DFT results

Within r2SCAN+U, γ-LiFeO2 [I41/amd] is found to have a net magnetic moment μ of 0.0 μB/atom.

Within DFT (r2SCAN), VPd6Cu [P4/mmm] is found to have a net magnetic moment μ of 0.0 μB/atom.

Within DFT (r2SCAN), FePt6Al [P4/mmm] is found to have a net magnetic moment μ of 0.0 μB/atom.

Within DFT (r2SCAN), VFeRuPt [Pmmm] is found to have a net magnetic moment μ of 0.6 μB/atom.

Within DFT (r2SCAN), CaRu3O12 [R3c] is found to have a net magnetic moment μ of 0.1 μB/atom.

Ag2Mn2InS6 [C2/m] was studied in DFT (r2SCAN), where its net magnetic moment μ equals 0.6 μB/atom.

Cs2Ni3VF12 [R-3m] was studied in r2SCAN+U, where its net magnetic moment μ equals 0.2 μB/atom.

Within r2SCAN+rVV10, La4GeAs2 [I-42d] is found to have a net magnetic moment μ of 0.0 μB/atom.

Within DFT (r2SCAN), In2Ti3S8 [C2/m] is found to have a net magnetic moment μ of 0.0 μB/atom.

ScTiAl4 [F-43m] was studied in DFT (r2SCAN), where its net magnetic moment μ equals 0.1 μB/atom.

Within DFT (r2SCAN), Sr2Pt3O9 [I23] is found to have a net magnetic moment μ of 0.1 μB/atom.

Within DFT (r2SCAN), Pa2IrS6 [P21/c] is found to have a net magnetic moment μ of 0.1 μB/atom.